rev-vdW-DF2 predicts that a single S adatom on bare RuAl(110) has an adatom–Ru bond length (shortest) at the most stable site of 2.29 Å, an adatom z coordinate at its ground-state site, with the clean surface's topmost atom at z = 0 of 1.67 Å, a Bader charge at the lowest-energy site of -0.75 e and an adatom spin moment magnitude (Hirshfeld) at the preferred adsorption site of 0.00 μB.
CCSD(T)//ωB97X-D3(BJ) gives the homogeneous gas-phase protolytic reaction between NbCl5 and CH3CH2OH producing Nb(CH3CH2O)Cl4 and HCl (remark: the same calculation in ωB97M-V missed its lab check on transition metals' reaction enthalpies) a ΔH_rxn at 298 K of -48.3 kJ mol⁻¹.
r2SCAN-D4//ωB97X-D3(BJ) gives the gas-phase dissociation ZrCl3(dmae) → ZrCl3 + dmae (dmae: 2-dimethylaminoethoxo) (remark: not checked against measurements) an energy required to break the bond at T = 0 K of 5.21 eV.
DFT (PBEsol) gives the band of the Si-O stretch of OH bonded to Hf and Si (one mode per cell) at the reacting site after the step O-H* + Hf(OEt)4 → O-Hf(OEt)3* + EtOH on (101)-oriented alpha-cristobalite SiO2 with 4.9 Q3 Si-OH surface sites per nm² (1.6 nm² cell) (remark: not checked against measurements; the product may have lower forms; rough, from few k-points) an IIR per cell (in-plane, x + y) of 190 km/mol.
PBEsol ΔSCF on r2SCAN geometries gives a gold atom occupying a titanium lattice site (AuTi) in tetragonal strontium titanate (charge -3, atom: O with 1 Ti at 1.86 Å, 1 Au at 1.98 Å and 2 Sr at 2.36 to 2.45 Å, 2.0 Å from the defect) (remark: such values missed their lab check) an O 1s BE shift referenced to the same crystallographic site in the pristine host of 0.21 eV and an O 1s core-level binding energy shift relative to the average over O sites in the perfect crystal of 0.21 eV.
PBEsol at r2SCAN's lattice gives a cadmium–nitrogen defect pair (CdGa–NP) in cubic gallium phosphide (charge -1, C3v symmetry, local vibrational mode: the 2nd highest of 2) an ω_harm (64-site cell, 1 k-point) of 436 cm^-1.
r2SCAN meta-GGA gives an In atom (bonded to 5 O at 2.08 to 2.14 Å) in amorphous In2O3 (defect-free, quenched sample 7) (remark: such values missed their lab check, which had only other elements; a learned potential made the glass) a ¹¹⁵In quadrupole coupling C_Q (eQV_zz/h) of 217 MHz and a η (EFG) of 0.47.
one-shot HSE06 on r2SCAN+rVV10 orbitals and geometries predicts that a substrate-free HfO2 film with a thickness of 12 cation layers, cut parallel to the (011) plane of the polar Pca21 crystal (polar axis c, 1×2 cell, with 1 × (O²⁻ added on the positive face and O²⁻ taken off on the negative face) per 74 Å² cell) (remark: not checked against measurements; the bare film is only metastable) has a reaction energy per pair of charges placed on the surfaces, relative to the clean slab (negative if favourable) of -2.527 eV and an IP − IP_bare (each from the bulk valence band edge and averaged over both faces) of 0.02 eV.
detailed balance with unit sticking on optB88-vdW//rev-vdW-DF2 predicts that CH3CH(CH3)CH3 adsorbed on Al/Cu-terminated η2-CuAl(001) (axes b < c < a) (remark: the same calculation in rev-vdW-DF2 missed its lab check on binding energies) has a log10 of the rate constant for desorption in s⁻¹ at 200 °C of 10.5, a log10 of the rate constant for desorption in s⁻¹ at 300 °C of 11.2 and a log10 of the rate constant for desorption in s⁻¹ at 400 °C of 11.7.
HSE06 hybrid DFT gives N on O's site near the interface of Al2O3 on Al0.25Ga0.75N(0001) (0.7 Å into the amorphous Al2O3 from interface 1, the Ga face, (0001), of Al0.25Ga0.75N against Al2O3, at a site bonded to 2 Al + 1 Ga) (remark: one site in one model) a total spin magnetization in charge state +2 of 1 μB, a d_min of the N atom (bond to N, q = +2) of 1.393 Å, an IAO partial charge on N (charge state +2) of -0.39 e and a highest Hirshfeld atomic spin density, on N, q = +2 of 0.53 μB.
RPBE gives fluorine grain boundary diffusion in fcc rhodium at the Σ9 (221)[1-10] symmetric tilt GB (remark: the same calculation in r2SCAN missed its lab check) a migration energy of the F–vacancy pair on Rh sites along [1-10] of 0.94 eV, a migration energy of the F–vacancy pair on Rh sites along [11-4] of 1.17 eV, an interstitial F migration energy along [1-10] of 0.07 eV and an interstitial F migration energy along [11-4] of 2.05 eV.
r2SCAN meta-GGA gives the 13 non-hydroxyl O atoms (those within 4 Å of the defect) at interstitial H (charge +1; as a hydroxyl; nearest metals In at 2.5 Å, Ga at 2.5 Å, Zn at 2.9 Å, In at 2.9 Å and In at 3.1 Å) in amorphous In-Ga-Zn-O (In:Ga:Zn = 5:1:3) (remark: not checked against measurements; a learned potential made the glass; includes a lasting rearrangement of the glass; without the cell's charged background, about 0.2 eV higher per unit of positive charge) an initial-state contribution to the mean oxygen 1s binding-energy shift from the same atoms in the absence of the defect of -0.08 eV.